Sc$_3$PbO in Pm$\bar{3}$m by SCAN → density of states within about 0.2 eV of the Fermi energy 0.998 states/eV per atom
Al4PBiSb2 in I-42m by PBEsol → cell volume per atom 27.4 Å³ per atom
Co$_7$Al in Fm$\bar{3}$m, +2.25% isotropic strain within the (001) plane by MEAM (force field) → strain-induced change in total energy 6.443 meV atom⁻¹, average in-plane stress (tensile positive) 3.675 GPa
Rb$_2$LiCdF$_6$ in Fm$\bar{3}$m by PBEsol → E$_f$ -2.36 eV atom⁻¹
NaLi$_2$CrF$_6$ in R$\bar{3}$ by MS1 → maximum local spin moment 2.837 μ_B
FeCoNi$_4$ in Pmmm by MACE-MPA-0 (machine-learned potential) → Voigt–Reuss–Hill shear modulus 98.56 GPa, VRH-averaged elastic modulus E 254.2 GPa, Hill-averaged Poisson ratio 0.290, longitudinal sound velocity v$_l$ (polycrystalline) 6.191 km s⁻¹, shear sound speed (polycrystalline) 3.368 km s⁻¹, θ$_D$^el 500.9 K
La$_2$AlInO$_6$ in R$\bar{3}$ by PBEsol → lowest Γ-point phonon frequency excluding acoustic modes (imaginary reported as negative) 39.66 cm⁻¹, threshold energy for strong absorption (10 per micrometer) 4.712 eV, spectral reflectance at 589 nm 15.26 %, real refractive index (589 nm) 2.282, k at 589 nm 0.000, real refractive index (193 nm) 2.531
In$_2$Ga$_2$PSb$_3$ in R$\bar{3}$m by HSE06 → E$_f$ 0.02 eV atom⁻¹
V$_5$Te$_2$ in I4/mmm, at the lattice parameters of V$_5$Se$_2$ by HSE06+D3(BJ) → calculated band gap E$_g$ 0.00 eV
orthorhombic SrCuO$_2$, at 15 GPa by PBEsol → cell volume per atom 12.4 Å³ per atom
wurtzite cadmium(II) sulfide, sheared by +4.5% between the [0001] and [11$\bar{2}$0] axes by LDA → strain-induced change in total energy 2.300 meV atom⁻¹, tangential stress 0.681 GPa
Pb2FeMoO6 in P4/mmm by vdW-DF → density of states within about 0.2 eV of the Fermi energy 0.287 states/eV per atom, spin polarization ratio near the Fermi energy -57.77 %, maximum local spin moment 3.517 μ_B
wurtzite mercuric telluride in P6$_3$mc by WC → E$_f$ -0.15 eV atom⁻¹ [lab value: HgTe (F-43m): formation enthalpy -7.6 kcal/mol, or -0.165 eV/atom (298 K)]
Mg$_3$Y$_4$Ga in P4/mmm, +4.5% (001) biaxial strain, out-of-plane dimension fixed by PBEsol → density of states within about 0.2 eV of the Fermi energy 1.060 states/eV per atom, strain-induced change in total energy 30.75 meV atom⁻¹, average in-plane stress (tensile positive) 4.047 GPa
In4Al3PAs6 in R3m by r2SCAN → orientationally averaged effective hole mass (harmonic average) 0.181 mₑ
CuS$_2$ (copper disulfide) in R$\bar{3}$m by r2SCAN+rVV10 → density of states within about 0.2 eV of the Fermi energy 0.594 states/eV per atom, Fermi velocity averaged over the Fermi surface 5.372 10⁵ m/s
Ba$_5$Ga$_6$ in P$\bar{6}$m2 by WC → density of states within about 0.4 eV of the Fermi energy 0.624 states/eV per atom
ZnIn2GeO6 in R3, -0.8% uniaxial strain along [0001] by HSE06 → calculated band gap E$_g$ 3.27 eV
wolframite-type nickel molybdate in P2/c by PBEsol+DMFT → largest long-lived d-shell local moment in the paramagnetic state 1.812 μ_B, largest instantaneous d-electron local moment 1.871 μ_B
Ba$_2$SrTi$_3$O$_9$ in Amm2 by rigid-ion Morse (force field) (remark: doubtful) → cell volume per atom 12.6 Å³ per atom
GeC in P63/mmc by vdW-DF2 → lowest Γ-point phonon frequency excluding acoustic modes (imaginary reported as negative) 35.87 cm⁻¹
Y$_2$ScAlN$_4$ in Cmmm by r2SCAN → lowest Γ-point phonon frequency excluding acoustic modes (imaginary reported as negative) -215.4 cm⁻¹
TiRh7 in Fm-3m, +1% biaxial strain in the (110) plane by PBEsol (remark: doubtful: the k-mesh, or the interpolation on it, may be too coarse) → density of states within about 0.2 eV of the Fermi energy 0.883 states/eV per atom
CdBi$_2$S$_4$ in R$\bar{3}$m, uniaxial strain ∥ [1$\bar{1}$00]: +1.5% by rev-vdW-DF2 → average electron effective mass 0.21 mₑ